## Sr2LaTe3 in P-3m1
DFT (r2SCAN) results
density of states within about 0.2 eV of the Fermi energy: 0.355 states/eV per atom

## AmOCl(100) in P4/nmm, tetragonal, 3.9 Å thin film
PBEsol+U results
ionisation energy: 6.0 eV

## Sb3AsS6, neutral vacant As site in a sheet, simulation box of 40 atoms
hybrid DFT (HSE06) results
remark: doubtful
net μ_spin per cell: 1 μ_B

## IrSn2 in Fm-3m, cubic, Pd-on-Sn substitution, substitution level 1/16
GAM results
substitution energy: 0.7 eV

## VMoC in Pca21, P substituting for C, 1 in 8
hybrid DFT (HSE06) results
remark: doubtful: it includes the strain energy of another functional's geometry
substitution energy: 1.5 eV

## LiPoO2Br in P21/m, monoclinic
PET-MAD-S 1.6 (machine-learned potential) results
GH: 20.74 GPa
VRH Young's modulus: 53.22 GPa
Poisson's ratio (Voigt–Reuss–Hill average): 0.283
longitudinal sound velocity vl (polycrystalline): 3.432 km/s
aggregate shear-wave velocity VS: 1.888 km/s
θD^el: 236.0 K

## Ga2PSb(010) in Cm, monoclinic, 4.1 Å thin film
DFT (r2SCAN) results
surface formation energy: 0.5 J m-2

## CaMgLaAg(110) in P4mm, tetragonal, 10.6 Å thin film
hybrid DFT (HSE06) results
E_vac − EF: 3.0 eV

## Cs2MoOF5 in I4mm, (100) surface, 12.9 Å film
hybrid DFT (HSE06) results
magnetic moment per atom: 0.1 μB per atom

## MnBiSe2Br, (001)-oriented film, approximately 13 Å thick, with Sb on the outermost Bi sites
DFT (r2SCAN) results
magnetic moment per atom: 1.0 μB per atom

## Ca2W2N5 in C2/m, monoclinic
PET-MAD-S 1.6 (machine-learned potential) results
volume: 15 Å^3/atom

## BaLaNiBiO6 in Cm, monoclinic, neutral vacant O site (site 3 of 4), 30 atoms per supercell, pure elements as reference
DFT (PBEsol) results
remark: doubtful
formation enthalpy: 1.7 eV

## Ba2Y2O5(010) in C2/m, monoclinic, 6.4 Å thin film
DFT-LDA results
ionisation energy: 3.4 eV

## La2PdGa10, (101)-oriented film, thickness: approx. 13 Å, indexing: ordered cell, substitution: In for outermost Ga
hybrid DFT (HSE06) results
density of states within about 0.2 eV of the Fermi energy: 0.258 states/eV per atom

## In2Al3N5(100) in C2, monoclinic, 10.9 Å thin film
r²SCAN+D3(BJ) results
calculated direct band gap: 0.902 eV

## Zr4CrZn3 in P4/mmm, tetragonal
DFT (PBEsol) results
single-crystal elastic constant C33: 145.9 GPa
single-crystal elastic constant C44: 50.23 GPa
Poisson's ratio (Voigt–Reuss–Hill average): 0.341
longitudinal sound velocity vl (polycrystalline): 4.982 km/s
aggregate shear-wave velocity VS: 2.446 km/s
θD^el: 315.0 K